CCl4 (Fdd2) by rev-vdW-DF2 => m_e* 1.96 mₑ